Computed values

r2SCAN gives TbMg [Pm3̄m, cubic] an interband ε2 (0.5 eV) of 22, an interband ε2 (0.75 eV) of 20, an interband ε2 (1 eV) of 19, an interband ε2 (1.25 eV) of 26, an interband ε2 (1.5 eV) of 29 and an interband ε2 (2 eV) of 20. r2SCAN predicts that BaZnIn [P63/mmc] has an interband ε2 (0.5 eV) of 50, an interband ε2 (0.75 eV) of 55, an interband ε2 (1 eV) of 32, an interband ε2 (1.25 eV) of 27, an interband ε2 (1.5 eV) of 25 and an interband ε2 (2 eV) of 8.8. r2SCAN+U gives Mn₇O₁₂ [Im3̄, cubic] an interband ε2 (3 eV) of 6.3 and an interband ε2 (5 eV) of 7.1. r2SCAN gives Ti₆Ga₂C [P4/mmm, tetragonal] an interband ε2 (0.5 eV) of 44, an interband ε2 (0.75 eV) of 35, an interband ε2 (1 eV) of 29, an interband ε2 (1.25 eV) of 26, an interband ε2 (1.5 eV) of 21 and an interband ε2 (2 eV) of 21. r2SCAN gives Ca₂Cu₃ZnAl₄ [P4̄m2, tetragonal] an interband ε2 (3 eV) of 6.4 and an interband ε2 (5 eV) of 5.0. r2SCAN gives La3Ir2Cu4 [C2/m] an interband ε2 (3 eV) of 16 and an interband ε2 (5 eV) of 6.0. r2SCAN predicts that ZrCu₃Zn₉ [C2/m, monoclinic] has an interband ε2 (3 eV) of 18 and an interband ε2 (5 eV) of 7.0. r2SCAN+rVV10 gives La6PSe3S2 [C2/m] an interband ε2 (0.5 eV) of 48, an interband ε2 (0.75 eV) of 21, an interband ε2 (1 eV) of 7.0, an interband ε2 (1.25 eV) of 3.4, an interband ε2 (1.5 eV) of 2.0 and an interband ε2 (2 eV) of 1.6.